DFT results

Calculations on tetragonal AlScTi₂O₆ (P4/mmm, #123) with MACE-MPA-0 (machine-learned potential) (remark: without LO-TO splitting) yield an ω_max(Γ) of 881 cm^-1.